Calculated properties

Na2ReI6 (R-3) by LDA (remark: doubtful) => effective mass of electrons 0.79 m₀
cubic ScN(001), 6.7 Å thick layer by PET-OMat-S (machine-learned potential) => surface energy σ 1.2 J/m²